Relaxed structures from a DFT study of B on S's site in Ge4SeS3 (P-1)

They can include metastable forms and reference structures, such as a clean host or a free molecule. Learned potentials proposed many of the starting structures, and made any amorphous part.

A periodic cell (BGe32S23Se8, charge +1, net moment 2 μB), relaxed in DD-RSH-CAM:
64
Lattice="2.3529 -11.3034 -0.0003 -11.5463 -0.0593 -0.0006 -3.515 2.8268 -10.6645" pbc="T T T"
Ge -6.785 -7.407 -9.461
Ge -12.568 -7.456 -9.389
Ge -4.516 -4.607 -9.36
Ge -8.028 -1.755 -9.414
Ge -2.239 -1.776 -9.435
Ge -11.395 1.023 -9.376
Ge -10.304 -4.642 -9.329
Ge -5.665 1.06 -9.293
S -9.159 -7.856 -9.107
S -6.904 -5.011 -9.064
S -10.391 -2.206 -9.055
S -13.794 0.599 -9.108
S -3.383 -7.858 -9.02
S -12.695 -5.06 -9.002
S -4.618 -2.162 -9.043
S -8.022 0.667 -8.995
S -9.758 -5.039 -6.991
S -4.006 -5.005 -6.977
S -10.93 0.627 -7.002
Se -6.304 -7.785 -6.933
Se -0.498 -7.825 -6.922
Se -7.492 -2.155 -6.947
Se -1.744 -2.129 -6.93
S -4.977 0.587 -6.877
Ge -9.548 -7.434 -6.73
Ge -3.823 -7.381 -6.675
Ge -7.389 -4.684 -6.69
Ge -4.963 -1.894 -6.668
Ge -10.78 -1.782 -6.7
Ge -2.538 0.967 -6.733
Ge -1.636 -4.661 -6.64
Ge -8.544 1.017 -6.638
Ge -3.708 -9.859 -4.766
Ge -8.905 -1.19 -4.05
Ge -9.843 -9.579 -4.039
Ge -7.679 -6.778 -3.976
Ge -11.221 -3.95 -3.961
Ge -5.354 -3.854 -3.982
Ge -3.093 -1.043 -3.961
Se -6.368 -0.864 -3.856
S -7.467 -9.197 -3.74
Ge -2.148 -6.952 -3.658
Se -11.186 -6.512 -3.741
Se -5.172 -6.364 -3.661
S -8.824 -3.578 -3.697
S -2.977 -3.441 -3.689
Se -12.095 -0.797 -3.748
B -2.65 -9.02 -3.048
S -4.146 -9.073 -1.838
S 1.131 -9.183 -1.714
S -9.194 -0.705 -1.669
S -8.152 -6.36 -1.628
S -5.843 -3.49 -1.613
S -0.066 -3.484 -1.595
S -3.497 -0.634 -1.598
Ge -6.753 -9.611 -1.499
S -2.392 -6.11 -1.466
Ge -1.256 -9.556 -1.432
Ge 1.037 -6.776 -1.287
Ge -8.244 -3.933 -1.345
Ge -2.484 -3.706 -1.323
Ge -11.579 -1.12 -1.256
Ge -5.888 -1.056 -1.319
Ge -4.666 -6.76 -1.166

A periodic cell (BGe32S23Se8, charge +1), relaxed in DD-RSH-CAM:
64
Lattice="2.3529 -11.3034 -0.0003 -11.5463 -0.0593 -0.0006 -3.515 2.8268 -10.6645" pbc="T T T"
Ge -6.812 -7.364 -9.499
Ge -1.036 -7.411 -9.38
Ge -4.556 -4.609 -9.365
Ge -8.017 -1.756 -9.417
Ge -2.229 -1.788 -9.424
Ge -11.383 1.029 -9.382
Ge -10.313 -4.656 -9.339
Ge -5.668 1.066 -9.278
S -9.155 -7.852 -9.092
S -6.943 -4.982 -9.057
S -10.39 -2.218 -9.074
S -13.777 0.597 -9.106
S -12.71 -5.073 -9.017
S -4.614 -2.173 -9.046
S -8.027 0.682 -8.997
S -3.373 -7.877 -8.944
Se -6.328 -7.759 -6.992
S -9.779 -5.039 -6.98
S -4.008 -5.01 -6.984
S -10.898 0.618 -7.011
Se -0.496 -7.837 -6.919
Se -7.501 -2.144 -6.934
Se -1.738 -2.136 -6.923
S -4.955 0.557 -6.846
Ge -9.556 -7.427 -6.699
Ge -7.419 -4.671 -6.673
Ge -4.961 -1.941 -6.662
Ge -10.764 -1.802 -6.715
Ge -8.54 1.049 -6.657
Ge -2.522 0.957 -6.732
Ge -3.851 -7.375 -6.576
Ge -1.631 -4.685 -6.641
Ge -3.524 -9.923 -4.696
Ge -9.846 -9.592 -4.065
Ge -8.918 -1.195 -4.053
Ge -7.744 -6.758 -3.958
Ge -11.205 -3.983 -3.964
Ge -5.351 -3.858 -3.997
Ge -3.064 -1.067 -3.974
Se -6.374 -0.86 -3.833
Se -12.078 -0.805 -3.754
S -7.487 -9.181 -3.742
Ge -2.19 -6.891 -3.748
Se -11.176 -6.529 -3.716
Se -5.233 -6.369 -3.708
S -8.802 -3.58 -3.688
S -2.966 -3.444 -3.678
B -2.642 -8.887 -3.03
S -4.17 -9.008 -1.849
S 1.117 -9.191 -1.706
S -9.197 -0.705 -1.674
S -8.153 -6.367 -1.602
S -5.827 -3.499 -1.617
S -0.059 -3.492 -1.598
S -3.48 -0.642 -1.597
Ge -6.746 -9.614 -1.505
Ge -1.218 -9.582 -1.521
S -2.423 -6.097 -1.516
Ge 1.027 -6.768 -1.274
Ge -8.228 -3.933 -1.329
Ge -2.484 -3.722 -1.317
Ge -11.585 -1.138 -1.256
Ge -5.864 -1.067 -1.291
Ge -4.697 -6.719 -1.207
